First-principles data

Formula & Space group & Method & Remark & Theoretical smallest direct gap [eV] \\
\hline
Ba3Tb2P4S16 & Pbcn & HSE06+D3 & 4f levels left out & 3.36 \\